DFT (PBEsol) predicts that VFe2Pd4Pt2 (space group C2/m) (remark: doubtful) has a ΔE$_f$ of -0.24 eV atom⁻¹.
DFT (PBEsol) gives Pd5Ni (space group P4/mmm) a V/N of 13.9 Å3/atom.